DFT results

1. 2H-tungsten diselenide (space group P6$_{3}$/mmc), O atom occupying a Se lattice site, 2H polytype, at the measured lattice, charge 0, C3v symmetry, local vibrational mode: the 2nd highest of 3, 2-fold degenerate: r²SCAN change in harmonic vibrational frequency upon ¹⁸O labeling of the ¹⁶O atom of the defect -26.6 cm^-1
2. m-hafnium dioxide, H at an interstitial site complexed with interstitial O, charge +1, at a 3-fold site of O, C1 symmetry, local vibrational mode: the 2nd highest of 4, a bend or wag of H across its bond to O: r²SCAN harmonic wavenumber shift Δν for ¹⁸O-for-¹⁶O substitution at one oxygen atom 0.97 Å from the defect's hydrogen -4.0 cm^-1